Formula; Space group; System; Theory; Remark; Result
gas-phase dissociative ionization e⁻ + Fe(CO)4(NMe3) → Fe(CO)4⁺ + NMe3 + 2 e⁻; -; -; r2SCAN-D4//ωB97X-D3(BJ); "not checked against measurements; the double hybrid and the other functionals disagree; a ground state's spin is unsure"; thermochemical threshold Eth(0 K) 9.02 eV
hexagonal VN; No. 187; migration of the silver interstitial; PBEsol on r2SCAN geometries; "not checked against measurements; a lower path may be missing"; "Em (3D) 1.44 eV; transition-state solution energy of Ag, highest saddle, vs. elemental bulk Ag 16.60 eV; interstitial migration energy Em along a path that never takes a substitutional site 1.46 eV"
interstitial O near the interface of amorphous SiO2 on monolayer MoS2; -; 0.1 Å into the monolayer MoS2 from interface 1, bonded to 1 S at charge 0, bonded to 1 S at charge -2; r2SCAN+rVV10; "one site in one model; includes a wider rearrangement of the stack; not converged with the cell's size; a charge may be bound only by the small cell; the same calculation in HSE06 missed its lab check"; disproportionation energy U_eff for 2 D^q → D^(q+1) + D^(q−1), q = -1 -0.03 eV
hexagonal Pd2Si; No. 189; scandium atom occupying a palladium lattice site, lowest-energy inequivalent site, rich limits bounded by the elemental phases or spontaneous vacancy formation, competing compounds not considered; r2SCAN meta-GGA; not checked against measurements; "heat of solution of bulk scandium at the Pd-rich limit -0.84 eV; heat of solution of bulk scandium at the Si-rich limit -1.88 eV"
bilayer of GaSe-type Ga2SSe (S-Ga-Ga-Se from the bottom) on ZrS2 in AbC CaaC stacking; -; atomic planes listed from the bottom, A/B/C for anions, layers strained to share one in-plane unit cell; HSE06-D3(BJ) on r2SCAN+rVV10 geometries; "not checked against measurements; sensitive to the layer spacing, which this method didn't relax"; energy relative to AbC AbbA stacking 109.36 meV per unit cell
reaction N2H4* → 2 NH2* on Ru(0001) precovered with 1.3 dmpd per nm²; -; 1.59 nm² cell, dmpd: 2,4-dimethylpentadienyl; harmonic transition-state theory on RPBE//rev-vdW-DF2; -; "log10 of the forward rate constant in s⁻¹ at 200 °C 11.2; log10 of the forward rate constant in s⁻¹ at 300 °C 11.5; log10 of the forward rate constant in s⁻¹ at 400 °C 11.8; 300 °C reverse rate constant per site at unit coverages, log10(k/s⁻¹) -4.1"
4H-SiC; -; lithium atom occupying a silicon lattice site, neutral defect at the silicon k site in 4H, 3 unpaired spins; HSE06 (partly with r2SCAN force constants) + T-matrix; "not checked against measurements; leaves out scattering by the defect's spin or reorientation; the change in the bonds probably reaches beyond the atoms calculated; from a small supercell, whose images affect the defect strongly"; ν_res, lowest resonant scattering frequency of phonons, sharp or broad, from phase shifts 6.5 THz
bare (111)-oriented copper surface; -; "Sn atom (in C6H18N3Sn; bonded to 3 N, and to 3 Cu of the surface) of reacted Sn(NMe2)4 (split into C6H18N3Sn (on Cu) and C2H6N (on Cu)), surface concentration Γ = 0.67 nm⁻²"; r2SCAN on r2SCAN+rVV10 geometries; other products may be lower; "ground-state partial charge on Sn from Bader analysis 1.45 e; q_Bader(Sn) with the core hole (hole charge included) 1.52 e; change in adsorbate Bader electron population from the ground state to the core-hole state (overestimates electron transfer) 0.83"